Calculated properties

## monolayer SnSe in the SnS structure, at -2% strain along the zigzag axis with the other axis held, uniform polarization reversal at fixed lattice, s is the path length over all atoms
r2SCAN+rVV10 results
remark: not checked against measurements
energy relative to the start at s = 0.1 Å: 9.8 meV per 4-atom cell
energy relative to the start at s = 0.19 Å: 31.8 meV per 4-atom cell
energy relative to the start at s = 0.29 Å: 55.8 meV per 4-atom cell
energy relative to the start at s = 0.39 Å: 63.8 meV per 4-atom cell
energy relative to the start at s = 0.53 Å: 60.8 meV per 4-atom cell

## zirconium-alloyed rutile TiO$_{2}$ containing 1 Zr in place of Ti per 8 formula units, pseudomorphic (101) film on RuO$_{2}$, P$\bar{1}$ phase, ideal rutile frame
GGA-PBEsol results
remark: the same calculation in r2SCAN+rVV10 missed its lab check; functionals disagree on whether it's polar; for one orientation of the dopants; r2SCAN+rVV10 missed a lab check of how strain shifts anatase's soft mode; undoped rutile TiO2 comes out much too soft
soft-mode frequency along a: 23 cm-1
soft-mode frequency along b: 44 cm-1
soft-mode frequency along c: 44 cm-1
soft-mode share of the ionic permittivity along a: 0.10
soft-mode share of the ionic permittivity along b: 0.35
soft-mode share of the ionic permittivity along c: 0.50

## the reaction Mo(HN(CH3)2)(NH)* → Mo(NH)* + HN(CH3)2* on Mo/N-terminated β-Mo2N(001)
optB88-vdW//rev-vdW-DF2 results
remark: this method puts whole depositions too far uphill; the program warned about an electronic state
reaction energy (each species adsorbed separately): 0.25 eV

## Ge dangling bond backed by two Si and one Ge near the interface of SiO$_{2}$ on relaxed Si$_{0.5}$Ge$_{0.5}$(001), 0.9 Å from interface 1 on the Si$_{0.5}$Ge$_{0.5}$ side
HSE06 results
remark: one site in one model; this method failed its lab check on Si and SiC
effective correlation energy U (charge 0): 0.71 eV

## gas-phase dipolar dissociation e⁻ + MoH(CO)$_{5}$ → MoH(CO)$_{4}$⁻ + CO⁺ + e⁻
PBE0-D3(BJ)//ωB97X-D3(BJ) results
remark: not checked against measurements
thermochemical threshold energy at 0 K: 12.57 eV

## gas-phase reaction SiH3OH → SiH2OH + H
a collision-limit estimate on PBE0-D3(BJ) with Lindemann falloff results
remark: not checked against measurements
log10 of an upper bound on the rate constant in s⁻¹ (300 °C, in 100 Pa of N2): -17.8

## breakdown of SiClCH3 already adsorbed on molybdenum (110) into CH3* and SiCl*
RPBE//rev-vdW-DF2 results
activation barrier from the adsorbed reactant: 0.49 eV

## monoclinic zirconium(IV) oxide, N$_{O}$-Va$_{O}$ pair, charge 0, spin 1/2, on the O site with 4 Zr at a mean 2.21 Å and the O site with 3 Zr at a mean 2.09 Å, about C1 symmetry, nucleus: Zr with 5 O at 2.09 to 2.18 Å and 1 N at 2.12 Å, 4.14 Å from the atom with the most spin
PBEsol on HSE06 geometries results
remark: not checked against measurements
quadrupole coupling eQVzz/h of ⁹¹Zr: -61.8 MHz

## clean Ir(111), Sn atom (in Cl3Sn; bonded to 3 Cl, and to Ir of the surface) of reacted SnCl4 (split into Cl3Sn (on Ir) and Cl (on Ir)), areal coverage of 0.98 per square nanometer
r2SCAN ΔSCF on r2SCAN+rVV10 geometries results
remark: not checked against measurements; other products may be lower
core-level Sn 3d5/2 binding-energy shift (relative to Sn bonded to 4 Cl in gaseous SnCl4, after adding the adsorbate-free surface's work function): -4.01 eV
initial-state part of the Sn 3d5/2 shift (relative to Sn bonded to 4 Cl in gaseous SnCl4, after adding the adsorbate-free surface's work function): -1.24 eV
final-state (screening) part of the Sn 3d5/2 shift (relative to Sn bonded to 4 Cl in gaseous SnCl4, after adding the adsorbate-free surface's work function): -2.77 eV

## amorphous Ga-Zn oxide (Ga:Zn = 1:5), O atom (bonded to 4 Zn at 1.95 to 2.02 Å) (the lower in coupling of 2 such), defect-free, quenched sample 1
r2SCAN with semicore states results
remark: such values missed their lab check; a learned potential made the glass
quadrupole coupling C_Q of ¹⁷O: 0.85 MHz

## amorphous mixed oxide of indium, gallium and zinc in the atomic proportions 3:1:1, O atom (of a hydroxyl; neighbours Zn at 1.97 Å (which has 4 O), In at 2.20 Å (6 O); H at 0.988 Å; 0.99 Å from the defect) at interstitial H (charge +1; as a hydroxyl; nearest metals Zn at 2.4 Å, In at 2.6 Å, Ga at 2.7 Å, In at 3.1 Å and In at 3.1 Å)
r²SCAN results
remark: not checked against measurements; a learned potential made the glass; without the cell's charged background, about 0.2 eV higher per unit of positive charge; with the core hole its sign may differ
initial-state O 1s binding-energy shift (relative to its element's mean in the defect-free film): -0.04 eV
initial-state O 1s binding-energy shift (relative to the same atom without the defect): 0.18 eV

## SiCl$_{2}$* dissociation to SiCl* + Cl* on the NiSi(111) surface exposing both Ni and Si
harmonic transition-state theory on optB88-vdW//rev-vdW-DF2 results
remark: the same calculation in rev-vdW-DF2 missed its lab check on barriers
log10 of the forward rate constant in s⁻¹ (200 °C): 7.5
log10 of the forward rate constant in s⁻¹ (300 °C): 8.3
log10 of the forward rate constant in s⁻¹ (400 °C): 8.9
log10 of the backward rate constant in s⁻¹ (300 °C, per site at unit coverages): 1.8
log10 of the reaction probability per collision from the gas (300 °C): 0.0

## 4H-carborundum, N$_{C}$-O$_{C}$ pair, 4H polytype, charge 0, spin 1/2, on the hexagonal site of C and the quasi-cubic site of C, about Cs symmetry, nucleus: C with 4 Si at 1.89 to 1.91 Å, 3.4 Å from the atom with the most spin
r2SCAN on HSE06 geometries results
remark: this charge is never the stable one
net spin on the atom (in its Voronoi cell): 0.002 electrons

## fluorinated bixbyite In$_{2}$O$_{3}$(111), F areal density 3.4 × 10¹⁴ cm⁻², reaction In* + 3 F* + 2 Hhfac(g) → In vacancy + InF(hfac)2(g) + 2 HF(g) at a top In atom (originally bonded to 3 O and 3 F), simulation cell with a 1.78 nm² cross-section parallel to the surface
r2SCAN+rVV10 results
remark: this method missed its lab check on which materials etch
overall reaction energy per atom removed: 5.29 eV

## gas-phase dissociative electron attachment e⁻ + MnMe2 → MnMe + CH3⁻
B2GP-PLYP-D3(BJ)//ωB97X-D3(BJ) results
remark: not checked against measurements; a ground state's spin is unsure
thermochemical threshold energy at 0 K: 2.74 eV

## Ru (P63/mmc), free-standing 1.49 nm thick (0001) film, 7 atomic layers, 300 K, current along [1-100]
r²SCAN results
remark: not checked against measurements
ballistic conductance per width: 30.0 G₀/nm
ballistic conductance per cross-sectional area: 1.56 ×10¹⁵ S/m²
ratio to the bulk's ballistic conductance per area: 1.11
ratio to the bulk's conductivity (at the same constant relaxation time): 0.907

## Mg at the coincidence interface of Cu(111) with Ta-terminated trigonal Ta2N(0001), one solute atom per 0.72 nm², matched at 13:9 surface cells, rotated by 13.9°, Ta2N strained by -1.2% and -1.2%
RPBE results
remark: the same calculation in r2SCAN missed its lab check; an idealized interface, with no sites tried inside the Ta2N; the conductor would break within itself first
Rice-Wang change in the work of separation per solute atom (negative if embrittling) (solute on the Ta2N fracture surface): 0.03 eV

## amorphous mixed oxide of indium, gallium and zinc in the atomic proportions 1:3:6, Ga atom (bonded to 4 O; 3.88 Å from the defect) at interstitial H (charge -1; as a hydroxyl; nearest metals Ga at 2.3 Å, Zn at 2.4 Å, Zn at 2.7 Å, Zn at 2.8 Å and In at 3.0 Å)
LAK on r2SCAN geometries results
remark: such values missed their lab check; a learned potential made the glass; metals trap two of the electrons, and in HSE06 such forms are almost never as stable as charge +1
quadrupole coupling C_Q of ⁷¹Ga: 24.8 MHz

## Si dangling bond (backed by two O and one Si) with added H near the interface of SiO2 on Si0.75Ge0.25(110) strained to Si, 1.4 Å into the a-SiO$_{2}$ from interface 1
HISS results
remark: one site in one model; shallow levels aren't counted; a lower structure may be missing
stable charge across the gap of Si0.75Ge0.25: 0.00 e

## amorphous SiO2 with 4.1 OH per nm², surface O atom (bonded to Si, and to In of the adsorbate; 1.6 Å below the adsorbate-free surface's top heavy atom) beside the adsorbed product of the step O-H* + (O)2InMe* → (O)3In* + CH4 (earlier: InMe3 binds at O-H and loses Me as CH4, then the grafted group loses Me as CH4 to another O-H), coverage 0.69 per nm²
r2SCAN ΔSCF on r2SCAN+rVV10 geometries results
remark: its lab check passed, but had no case like this; one small patch, and a learned potential made the glass; the surface is metastable, as it has a lower form; the product may have lower forms
core-level O 1s binding energy (from the vacuum level of the adsorbate-free surface, calibrated to one measured line): 536.72 eV
core-level O 1s binding-energy shift (relative to the substrate's own line): -1.48 eV
initial-state part of the O 1s shift (relative to the substrate's own line): -0.95 eV
final-state (screening) part of the O 1s shift (relative to the substrate's own line): -0.53 eV

## the gas-phase dissociation CHFClBr⁻ (in loosely held pieces) → CHClBr⁻ + F
ωB97M-V//ωB97X-D3(BJ) results
remark: not checked against measurements
dissociation energy at 0 K: 4.13 eV

## the gas-phase protolysis TiBr4 + H2O2 → Ti(OOH)Br3 + HBr
PBE0-D3(BJ)//ωB97X-D3(BJ) results
remark: the same calculation in ωB97M-V missed its lab check on activation energies
activation enthalpy at 298 K (from separated reactants, singlet path): 13.4 kJ/mol

## nickel monoaluminide (#221), Li diffusion by exchange with a vacancy, substitutional on the Al site, paired with V_Al
RPBE on r2SCAN geometries results
remark: not checked against measurements
solute-vacancy binding energy (positive if they attract): 0.02 eV

## elemental silicon-I, Sc$_{i}$ defect, charge +2, spin 1/2, about C3v symmetry, nucleus: Si with 4 Si at 2.36 Å, 4.53 Å from the atom with the most spin, mean of 3 alike
DD-PBE0 on HSE06 geometries results
net spin on the atom (in its Voronoi cell): 0.006 electrons

## a 6-atom W cluster on bare cubic TaN(100), distorted, lowest form found, unreacted with the surface
GGA-PBEsol results
remark: the same calculation in r2SCAN+rVV10 missed its lab check; rests on an intact structure that is metastable against reacting with the surface; a soft, vacancy-free slab, unlike the real crystal
binding energy per atom against isolated adatoms (positive if bound): 1.99 eV
energy to detach one atom as an isolated adatom: 1.98 eV
energy per atom relative to the bulk metal: 2.08 eV
binding energy per atom against free atoms (positive if bound): 7.06 eV
energy to split into adsorbed clusters of 4 and 2 atoms: 2.42 eV
energy to split into adsorbed clusters of 3 and 3 atoms: 3.49 eV

## reaction Co(iPr-amd)2(g) + 2 SiH2Cl2(g) → CoSi2(s) + 2 CH3CCH(g) + 4 CH3CN(g) + C2H4(g) + 5 H2(g) + 4 HCl(g), iPr-amd: N,N'-diisopropylacetamidinate
RPBE//rev-vdW-DF2 results
remark: this method missed its lab check, putting depositions too far uphill
electronic reaction energy: 9.47 eV
reaction free energy with each gas at 1 bar (200 °C): -1.43 eV
reaction free energy with each gas at 1 bar (300 °C): -3.34 eV
reaction free energy with each gas at 1 bar (400 °C): -5.25 eV

## isolated neutral Cu–Pt diatomic system, spin treatment: unrestricted, state: lowest found
scalar-relativistic r2SCAN results
expectation value of S² (0.35 Å apart): 0.75
expectation value of S² (0.4 Å apart): 0.75
expectation value of S² (0.45 Å apart): 0.76
expectation value of S² (0.5 Å apart): 0.76
expectation value of S² (0.6 Å apart): 0.76
expectation value of S² (0.7 Å apart): 0.76

## isolated neutral Li–Ca diatomic system, spin treatment: unrestricted, state: lowest found
scalar-relativistic r2SCAN results
net number of unpaired spins (0.7 Å apart): 3
net number of unpaired spins (0.8 Å apart): 1
net number of unpaired spins (0.9 Å apart): 1
net number of unpaired spins (1 Å apart): 1
net number of unpaired spins (1.1 Å apart): 3
net number of unpaired spins (1.2 Å apart): 3

## gas-phase OH⁺ formation via e⁻ + SiF$_{3}$(OH) → SiF$_{3}$ + OH⁺ + 2e⁻
PBE0-D3(BJ)//ωB97X-D3(BJ) results
remark: not checked against measurements
thermochemical threshold energy at 0 K: 18.66 eV

## rhodium aluminide (#221), diffusion of interstitial F
PBEsol on rescaled r2SCAN geometries results
remark: not checked against measurements
migration barrier for diffusion in three dimensions (without zero-point energy): 0.43 eV
migration barrier for diffusion in three dimensions (with zero-point energy from r2SCAN): 0.42 eV

## alpha-aluminum(III) oxide, N$_{O}$-N$_{O}$ pair, charge +2, spin 1, about C1 symmetry, nucleus: Al with 5 O at 1.85 to 1.97 Å and 1 N at 2.01 Å, 2.79 Å from the atom with the most spin
PBEsol on HSE06 geometries results
remark: the isotropic part lacks core polarization
isotropic ²⁷Al hyperfine coupling a: 30.5 MHz
axial ²⁷Al hyperfine coupling b (A∥ = a + 2b): 4.14 MHz

## gas-phase reaction Al(CH3)F2 → Al(CH3)F + F
a collision-limit estimate on ωB97M-V//PBE0-D3(BJ) with Lindemann falloff results
remark: not checked against measurements
log10 of an upper bound on the rate constant in s⁻¹ (300 °C, in 100 Pa of N2): -43.1